DFT results

1. MgPbF₆ in No. 123, at 1.5 GPa: DFT-r2SCAN electronic DOS in a window of about ±0.2 eV centered on the Fermi energy 0.294 states/eV per atom
2. Hf₂Ta₃C₅ in No. 166, under uniaxial strain of +1% in the [1-100] direction: revTPSS electronic DOS in a window of about ±0.2 eV centered on the Fermi energy 0.251 states/eV per atom
3. Pb2NbSnO6 in Fm-3m: DFT-r2SCAN electronic DOS in a window of about ±0.2 eV centered on the Fermi energy 0.439 states/eV per atom
4. WMoNi₂ in No. 25, +1.6% isotropic strain within the (100) plane: DFT-PBEsol electronic DOS in a window of about ±0.2 eV centered on the Fermi energy 0.853 states/eV per atom, strain energy 9.478 meV per atom, mean in-plane stress σ∥ (positive = tensile) 7.601 GPa
5. hcp Fe: DFT (LDA) electronic DOS in a window of about ±0.2 eV centered on the Fermi energy 1.161 states/eV per atom, Fermi velocity averaged over the Fermi surface 3.897 10⁵ m/s, G_Hill 211.0 GPa, Young's modulus (Voigt–Reuss–Hill average) 527.0 GPa; vs experiment: Fe (Im-3m): shear modulus = 82 GPa (polycrystal, electrolytic); Fe (α, Im-3m): Young's modulus = 210 GPa (293 K)
6. InAgF₂Cl₂ in No. 99, at 1 GPa: LDA (VWN) electronic DOS in a window of about ±0.2 eV centered on the Fermi energy 0.191 states/eV per atom
7. HfTaSe₄, isolated sheet, +2% in-plane uniaxial strain perpendicular to the shortest lattice vector, other dimensions fixed: DFT-PBE electronic DOS in a window of about ±0.2 eV centered on the Fermi energy 0.383 states/eV per atom, strain energy 3.457 meV per atom, uniaxial stress as force per unit width (positive for tension) 1.448 N/m
8. CrHfCN in No. 123: DFT-PBEsol electronic DOS in a window of about ±0.2 eV centered on the Fermi energy 0.463 states/eV per atom, Fermi velocity averaged over the Fermi surface 3.924 10⁵ m/s, electron spin polarization in an energy window around EF 47.69 %, maximum site-projected spin moment 2.093 Bohr magnetons
9. TaVS₅ in No. 107: DFT-PBEsol electronic DOS in a window of about ±0.2 eV centered on the Fermi energy 0.582 states/eV per atom
10. TaAg₃ in No. 221: DFT (LDA) electronic DOS in a window of about ±0.2 eV centered on the Fermi energy 1.888 states/eV per atom
11. YGa₃ in No. 221: DFT-PBEsol electronic DOS in a window of about ±0.2 eV centered on the Fermi energy 0.402 states/eV per atom
12. HfZrN₂ in No. 187, -2.25% [1-100] uniaxial strain, lateral dimensions fixed: DFT-PBEsol electronic DOS in a window of about ±0.2 eV centered on the Fermi energy 0.260 states/eV per atom, strain energy 10.17 meV per atom, uniaxial tensile stress (negative in compression) -12.55 GPa
13. gamma TiAl: DFT-r2SCAN electronic DOS in a window of about ±0.2 eV centered on the Fermi energy 0.781 states/eV per atom, Fermi velocity averaged over the Fermi surface 4.154 10⁵ m/s
14. AgInO₂ in No. 166, same cell size and shape as NaInO₂: DFT-PBEsol (remark: doubtful) electronic DOS in a window of about ±0.2 eV centered on the Fermi energy 0.104 states/eV per atom
15. WPI, sheet, -1.5% biaxial strain in its plane: DFT-r2SCAN (remark: doubtful) electronic DOS in a window of about ±0.2 eV centered on the Fermi energy 0.552 states/eV per atom
16. Ti in No. 225: RPBE electronic DOS in a window of about ±0.2 eV centered on the Fermi energy 1.774 states/eV per atom, Fermi velocity averaged over the Fermi surface 3.239 10⁵ m/s